First-principles data

We ran r2SCAN meta-GGA on β-Li2SO4 (P21/c) (-2.25% uniaxial strain along [010], other dimensions held) and found that its strain energy per atom is 1.500 meV atom⁻¹ and its uniaxial stress (tension positive) is -1.831 GPa.
We ran DFT (PBE) on AuTe2I (Pmma) (+3% shear, axes [010] and [100]) and found that its strain energy per atom is 0.258 meV atom⁻¹ and its shear stress σs is 0.095 GPa.
We ran PET-OMat-S (machine-learned potential) on YSc2N3 (C2/m) (-1.5% uniaxial strain along [010]) and found that its strain energy per atom is 2.947 meV atom⁻¹ and its uniaxial stress (tension positive) is -5.005 GPa.
When zinc oxide (ZnO) (uniaxial [1-100] strain of -2%) is calculated with SevenNet-l3i5 (machine-learned potential), the strain energy per atom is 1.675 meV atom⁻¹ and the uniaxial stress (tension positive) is -2.123 GPa.
When RuNiGe2 (P4/mmm) (+3.6% shear, axes [110] and [001]) is calculated with PET-OMat-S (machine-learned potential), the strain energy per atom is 1.527 meV atom⁻¹ and the shear stress σs is 0.993 GPa.
When MgGaAlO4 (Imma) (+2% biaxial strain parallel to (001)) is calculated with PET-OMAD-S (machine-learned potential), the strain energy per atom is 5.380 meV atom⁻¹ and the mean in-plane normal stress in the tension-positive convention is 4.138 GPa.
We ran PET-OMAD-S (machine-learned potential) on K3Cl2Br (I4/mmm) (uniaxial [110] strain of +3%) and found that its strain energy per atom is 2.920 meV atom⁻¹ and its uniaxial stress (tension positive) is 0.906 GPa.
We ran PET-OMat-S (machine-learned potential) on W3MoO12 (P4) (-1% biaxial strain parallel to (100)) and found that its strain energy per atom is 2.134 meV atom⁻¹ and its mean in-plane normal stress in the tension-positive convention is -2.438 GPa.
When Mg5ZnO6 (P31m) (+3% biaxial strain in the (10-10) plane, other dimensions held) is calculated with r2SCAN meta-GGA, the strain energy per atom is 17.30 meV atom⁻¹ and the mean in-plane normal stress in the tension-positive convention is 7.737 GPa.
When Au2Ag7Sn3 (Amm2) (+1.2% shear, axes [010] and [100]) is calculated with r2SCAN meta-GGA, the strain energy per atom is 0.004 meV atom⁻¹ and the shear stress σs is -0.046 GPa.
When Sn3Si (P-4m2) (-1.5% biaxial strain parallel to (100)) is calculated with GFN1-xTB (tight binding), the strain energy per atom is 3.226 meV atom⁻¹ and the mean in-plane normal stress in the tension-positive convention is -1.167 GPa.
When ZrHf3Si4 (Pm) (-2.4% biaxial strain parallel to (001)) is calculated with PET-OMat-S (machine-learned potential), the strain energy per atom is 17.04 meV atom⁻¹ and the mean in-plane normal stress in the tension-positive convention is -6.655 GPa.